Computed values

Task: estimate the r2SCAN+rVV10 with HSE06 band edges result for monolayer Mo$_{x}$W$_{1-x}$Se$_{2}$ (x = 0.75) stacked on monolayer HfNI.
Answer: electron barrier from the lower sheet into the upper 0.127 eV